First-principles data

1. trigonal NaLu2PS2 [P-3m1, trigonal]: DFT-r2SCAN formation energy -1.99 eV per atom
2. monoclinic CsCo2ClF5 [Cc, monoclinic]: DFT-r2SCAN formation energy -2.25 eV per atom
3. orthorhombic LiScFe2Ge2 [Pmn2_1, orthorhombic]: DFT-r2SCAN formation energy -0.33 eV per atom
4. hexagonal LiB [P6_3/mmc, hexagonal]: DFT-PBE formation energy -0.17 eV per atom
5. orthorhombic AcCmO3 [Pnma, orthorhombic]: DFT-r2SCAN formation energy -3.52 eV per atom
6. Pd2ZrIn [Fm-3m]: DFT-r2SCAN formation energy -0.75 eV per atom
7. KAg2ZrF8 [P-1]: DFT-r2SCAN formation energy -2.73 eV per atom
8. monoclinic ZnIn3SnN5 [Cm, monoclinic]: DFT-r2SCAN formation energy -0.05 eV per atom